Calculated properties

1. monoclinic Zn$_2$(O$_2$)F$_4$ in Cm: r²SCAN+rVV10 effective hole mass for density of states calculations 12 m_e, N$_V$ (300 K) 1.1e+21 per cm³, ΔE to next VB (same spin) 0.18 eV